HfO2(-111) (monoclinic, hydroxylated, 2.3 terminal OH nm⁻² + 2.3 bridging OH nm⁻²), C atom (in CH3Cl2Si; bonded to 3 H and Si) of reacted SiMeCl3 (split into CH3Cl2Si (on Hf and O) and Cl (on Hf)), adsorbate coverage of 0.76 per nm² by r²SCAN ΔSCF on r²SCAN+rVV10 geometries (remark: not checked against measurements; other products may be lower) → core-level C 1s binding-energy shift (relative to C bonded to 3 H and Si in gaseous SiMeCl3) -1.37 eV, initial-state part of the C 1s shift (relative to C bonded to 3 H and Si in gaseous SiMeCl3) -0.41 eV, final-state (screening) part of the C 1s shift (relative to C bonded to 3 H and Si in gaseous SiMeCl3) -0.96 eV
pristine ruthenium (0001) substrate, C atom (bonded to H and 2 C, and to Ru of the surface; one of 5 alike) of intact adsorbed benzaldehyde, adsorbate coverage of 0.99 per nm² by PBEsol ΔSCF on r²SCAN+rVV10 geometries (remark: not checked against measurements) → core-level C 1s binding-energy shift (relative to C bonded to H and 2 C in gaseous benzaldehyde, a mean over 5 such atoms, after adding the adsorbate-free surface's work function) -1.24 eV